We ran r2SCAN, against HSE06's band edges on P$_{i}$ in kyanite (Al$_2$SiO$_5$) and found that its donor ionization energy is 2.89 eV, its acceptor level above the VBM is 4.81 eV and its ionisation energy of the defect's deepest level with respect to the closer band edge is 3.47 eV.

When Ce3Ag4Sn4 [Immm] is calculated with r²SCAN, the ΔE$_f$ is -0.57 eV per atom.

We ran r2SCAN+rVV10 on SrRuB [P4/nmm, #129] and found that its ΔE$_f$ is -0.31 eV per atom.

When MgHgZn$_2$S$_4$ [I$\bar{4}$2m, #121] is calculated with an optimally tuned hybrid with spin-orbit coupling, the calculated E$_{gap}$ is 3.19 eV.

We ran r²SCAN on Fe$_{14}$GaSi [P4/mmm, #123] and found that its mean atomic volume is 12.0 A^3/atom.

When Ag$_3$CdIn [P2$_1$/m, #11] is calculated with r²SCAN, the shear modulus of elasticity is 26 GPa and the Young's modulus (Y) is 71 GPa.

We ran r²SCAN on a CaY$_2$Te$_4$(111) slab [P2/m, #10] and found that its surface energy σ is 0.35 J/m^2.

We ran r2SCAN+rVV10 on Sb$_2$TeS$_2$ [Pnma, #62] and found that its ρ$_{calc}$ is 4.93 g/cm^3, its energy relative to competing phases is 30 meV/atom and its E$_{coh}$ is 3.07 eV per atom.

When LiNiVO$_4$ [P4$_1$22, #91] is calculated with r2SCAN+U, the ρ$_{calc}$ is 4.36 g/cm^3 and the energy relative to competing phases is -7 meV/atom. Measurements on LiNiVO4 (spinel, Fd-3m) find a density of 4.328 g/cm³ (X-ray density).

When Ca$_3$Cu$_2$Zn$_3$ [Cmcm, #63] is calculated with r²SCAN, the net spin moment is 0.00 μB per atom.

When wurtzite GaP [P6$_3$mc, #186] is calculated with PBEsol, the shear modulus of elasticity is 52 GPa and the Young's modulus (Y) is 130 GPa. When GaP (F-43m) is measured, the Young's modulus is 139 GPa (polycrystal, 298 K). When GaP (zincblende, F-43m) is measured, the shear modulus is 58 GPa (isotropic polycrystal average).

We ran r²SCAN on L21 LaCu$_2$In and found that its ΔE$_f$ is -0.29 eV per atom.

When CuNbO$_3$ [C2, #5] is calculated with r²SCAN, the ρ$_{calc}$ is 4.85 g/cm^3, the energy relative to competing phases is 48 meV/atom and the E$_{coh}$ is 5.90 eV per atom.

When KCu$_4$As$_2$ [R$\bar{3}$m, #166] is calculated with r²SCAN, the elongation of the equilibrium crystal habit is 1, the flatness of the crystal's equilibrium form is 1.35, the percentage of total facet area from the dominant form in the equilibrium morphology is 26 %, the Wulff-averaged surface energy is 0.672 J/m^2, the formation energy ΔE$_f$ for a 5 nm crystallite is -0.129 eV per atom and the Wadell sphericity of the Wulff polyhedron is 0.94.

We ran r²SCAN on Y$_4$HfN$_5$ [C2/m, #12] and found that its mean atomic volume is 13.9 A^3/atom.

When MgRh$_2$Ir [Imm2, #44] is calculated with r²SCAN, the mean atomic volume is 14.2 A^3/atom.

We ran r2SCAN+rVV10 on Zn$_2$SnSiN$_4$ [Pc, #7] and found that its ΔE$_f$ is -0.58 eV per atom.

We ran r2SCAN+rVV10 on tetragonal Cu₂HgSnTe₄ [I4̄, tetragonal] and found that its bulk modulus is 52 GPa.

When NiGeO$_3$ [R$\bar{3}$, #148] is calculated with r2SCAN+U+rVV10, the max. atomic moment is 1.69 μB, the saturation magnetisation μ_0M_s is 0.00 T and the energy advantage of parallel spin alignment over the best alternative arrangement is -2.6 meV per magnetic atom.

When Rb$_3$NaW$_2$O$_8$ [P$\bar{3}$m1, #164] is calculated with HSE06, the calculated E$_{gap}$ is 6.49 eV.

When Sc2FeIr5B2 [P4/mbm] is calculated with r²SCAN, the bulk modulus is 251 GPa.

We ran r2SCAN+DMFT at 600 K, paramagnetic on NiIrO$_4$ [Cmmm, #65] (double counting: following, kelvin: 600) and found that its DMFT spectral gap in the paramagnetic state is 0.0 eV.

When ZrCo$_4$Ga$_3$ [P4/mmm, #123] is calculated with r²SCAN, the ρ$_{calc}$ is 8.66 g/cm^3, the energy relative to competing phases is 29 meV/atom, the E$_{coh}$ is 4.43 eV per atom and the DOS at E$_F$ is 0.29 per eV per atom.

When SrMo2O4 [I41/amd] is calculated with r2SCAN+U, the mean atomic volume is 14.5 A^3/atom.